Calculations on the gas-phase dissociative ionization e⁻ + Ga(allyl)2 → Ga(allyl) + allyl⁺ + 2 e⁻ with CCSD(T)//ωB97X-D3(BJ) (remark: not checked against measurements) yield a thermochemical threshold Eth(0 K) of 8.73 eV.
With optB88-vdW//r2SCAN+rVV10, we obtain for the reaction Ru(EtCp)2 → C14H17Ru* + H* (by C-H scission; Ru(EtCp)2 = bis(ethylcyclopentadienyl)ruthenium) at a full inhibitor layer of 3-hexyne (bound by hexyne → C6H9* + ½ H2; 3.3 per nm²), less one molecule per cell, on clean Mo(110) surface (1.54 nm² periodic slab model) (remark: not checked against measurements) a transition-state level, with the zero of energy at the separated reactants of -0.03 eV, an activation barrier from the adsorbed state of 0.84 eV, an inhibitor-induced shift in transition-state energy (inhibited minus uninhibited surface, each at its best site) of 2.45 eV and a reaction energy from the separated reactants to the adsorbed products of -1.02 eV.
With HSE06 on r2SCAN+rVV10 geometries, we obtain for a free-standing ZrO2 slab (parent phase: polar orthorhombic Pca21, orientation: (001), cation layers: 3) (polarization along c, 1 OH⁻ adsorbed on the positive surface and 1 H⁺ on the negative surface per 27 Å² cell) (remark: not checked against measurements; sensitive to the arrangement of H) an E_vac at the face with positive polarisation charge referenced to E_vac at the face with negative polarisation charge of -0.27 eV.
Calculations on the surface reaction SiOH_ads → OH_ads + Si_ads on single-crystal Ru(10-11) with rev-vdW-DF2 (remark: not checked against measurements) yield a ΔE of reaction with adsorbates at infinite separation of 0.40 eV.
With r2SCAN-D4//PBE0-D3(BJ), we obtain for the gas-phase reaction SiCl3OCH(CH3)2 → CH3CHCH2 + SiCl3OH (remark: not checked against measurements) a ΔrH(298 K) of 71.5 kJ mol⁻¹.
Calculations on the SiCl3CH3 adsorbate on W(110) with r2SCAN+rVV10//rev-vdW-DF2 (remark: the same calculation in rev-vdW-DF2 missed its lab check on binding energies) yield a harmonic-oscillator adsorption free energy at 10 Pa, 200 °C of 0.44 eV, a harmonic-oscillator adsorption free energy at 10 Pa, 300 °C of 0.68 eV and a harmonic-oscillator adsorption free energy at 10 Pa, 400 °C of 0.92 eV.
With optB88-vdW//r2SCAN+rVV10, we obtain for the reaction O-H* + Hf(MeCp)2Me(OMe) → O-Hf(MeCp)2(OMe)* + CH4 (Hf(MeCp)2Me(OMe) = methoxo(methyl)bis(methylcyclopentadienyl)hafnium) at a full inhibitor layer of (dimethylamino)trimethylsilane (bound by SiMe3(NMe2) + H* → SiC3H9* + C2H7N; 2.8 per nm²), less one molecule per cell, on amorphous SiO2 with 4.1 OH/nm² (1.45 nm² periodic slab model) (remark: not checked against measurements; one patch of a glass that a learned potential made; the slab has a lower form) a transition-state level, with the zero of energy at the separated reactants of 0.18 eV, an activation barrier from the adsorbed state of 1.44 eV, an inhibitor-induced shift in transition-state energy (inhibited minus uninhibited surface, each at its best site) of 1.24 eV, a reaction energy from the separated reactants to the adsorbed products of -2.08 eV and a ΔE_rxn (separated reactants → separated products) of -1.89 eV.
With harmonic transition-state theory on RPBE//rev-vdW-DF2, we obtain for the decomposition of adsorbed Ir(hfac)(CO)2 to adsorbed Ir(CO)2 and adsorbed hexafluoroacetylacetonate on Ir(111) (hfac: hexafluoroacetylacetonate) (remark: DFT didn't follow the whole path) a log₁₀ of the forward rate constant kf (s⁻¹) at 200 °C of 3.9, a log₁₀ of the forward rate constant kf (s⁻¹) at 300 °C of 5.5, a log₁₀ of the forward rate constant kf (s⁻¹) at 400 °C of 6.7, a log10 kb (s⁻¹ per site, unit coverages) at 300 °C of 3.7 and a log10 of the fraction of gas-phase collisions with the surface that lead to reaction at 300 °C of -13.5.